Compound, Space group, Case, Method, Remark, Defect formation energy relative to the lowest-energy B site at the Zr-rich limit where a native defect becomes spontaneous [eV], Defect formation energy relative to the lowest-energy B site at the Si-rich limit where a native defect becomes spontaneous [eV], "Formation energy relative to the most stable B site, at the midpoint of the chemical potential range [eV]"
ZrSi2, Cmcm, rearranged defect that replaces one Zr with B, DFT-r2SCAN, not checked against measurements, 4.66, 0.00, 2.31